Simulation summary

trigonal MgCd2Te3(11-20) (space group P3m1, No. 156), t_film = 9.3 Å by GGA-PBE => γ_surf 0.2 J/m^2
Pd (space group Fm-3m), (111) surface, 4.6 Å film by MEAM (force field) => γ_surf 1.4 J/m^2; vs experiment: Pd (fcc, Fm-3m): mean surface energy = 2.1 J/m²
tetragonal ZrSnTe(100) (space group P4/nmm, No. 129), t_film = 10.3 Å by LDA (VWN) (remark: doubtful: it includes the strain energy of another functional's geometry) => γ_surf 1.1 J/m^2
thallium indium disulfide-II(11-20) (space group R-3m, No. 166), t_film = 3.8 Å by LDA (remark: doubtful: it includes the strain energy of another functional's geometry) => γ_surf 0.3 J/m^2
CdZnS2 (space group P3m1), (11-20) surface, 3.9 Å film by GGA-PBE => γ_surf 0.2 J/m^2
tetragonal Cr3GeN(100) (space group P-421m, No. 113), t_film = 5.3 Å by PET-MAD-S 1.6 (machine-learned potential) => γ_surf 2.1 J/m^2
zinc blende boron phosphide(110) (space group F-43m, No. 216), t_film = 4.8 Å by GGA-PBEsol (remark: doubtful: it includes the strain energy of another functional's geometry) => γ_surf 2.2 J/m^2
orthorhombic HfSn3O8(010) (space group Cmmm, No. 65), t_film = 6.9 Å by SevenNet-0 (machine-learned potential) => γ_surf 0.9 J/m^2